Computed values

## a-SiO2 with a surface OH coverage of 4.1 per nm², reaction [C2H3O2]* + Zr(NMe2)4 → NMe2* + [C2H3O2]Zr(NMe2)3 (Zr(NMe2)4 = tetrakis(dimethylamido)zirconium) at a full inhibitor layer of acetic acid (bound by AcOH + OH* → C2H3O2* + H2O; 3.4 per nm²), cell footprint 1.45 nm², gas pressure set to 10 Pa
transition-state theory on ωB97M-V//r²SCAN+rVV10 results
remark: not checked against measurements; from a constrained structure, not a true saddle; one patch of a glass that a learned potential made; the slab has a lower form; with estimated vibrations
common logarithm of the net per-site reaction rate in s⁻¹ at 150 °C, competition from other reactions ignored: 4.2
common logarithm of the net per-site reaction rate in s⁻¹ at 250 °C, competition from other reactions ignored: 3.5
common logarithm of the net per-site reaction rate in s⁻¹ at 350 °C, competition from other reactions ignored: 2.2

## bare Ru(0001), reaction [C4H10O3P]H* + Hf(MeCp)2Me(OMe) → [C4H10O3P]Hf(MeCp)2(OMe)* + CH4 (Hf(MeCp)2Me(OMe) = methoxo(methyl)bis(methylcyclopentadienyl)hafnium) at a full inhibitor layer of butylphosphonic acid (bound by BuPO3H2 → PC4H10O3* + ½ H2; 5.7 per nm²), less one molecule per cell,, 1.57 nm² cell, gas at 10 Pa
transition-state theory on rev-vdW-DF2//r²SCAN+rVV10 results
remark: not checked against measurements; from a constrained structure, not a true saddle; the reference layer relaxed to a lower form; with estimated vibrations
log k (base 10, k in s⁻¹) for the surface reaction from the adsorbed state at 250 °C: -26.6

## a-HfO2 with a surface OH coverage of 6.7 per nm², tetrakis(dimethylamido)hafnium adsorbed on a full inhibitor layer of butanethiol (bound by BuSH + OH* → C4H9S* + H2O; 3.3 per nm²), cell footprint 1.19 nm², gas pressure set to 10 Pa
transition-state theory on r²SCAN+rVV10 results
remark: not checked against measurements; one patch of a glass that a learned potential made; with estimated vibrations
log10 θeq of the intact molecule at 250 °C, neglecting reactions: -7.9

## underdense amorphous InGaZnO4 of density 4.75 g/cm³, In atom (neighbours O at 2.07, 2.09, 2.09, 2.11 and 2.26 Å; nearest metal Ga at 3.34 Å; 2.65 Å from the defect) at interstitial H (charge +1; as a hydroxyl; nearest metals In at 2.5 Å, In at 2.5 Å, Zn at 2.6 Å, In at 2.7 Å and In at 2.7 Å)
HSE06 on r²SCAN geometries results
remark: such values missed their lab check, which had only other elements; a learned potential made the glass
¹¹⁵In C_Q: 238 MHz
electric-field-gradient (EFG) asymmetry η: 0.48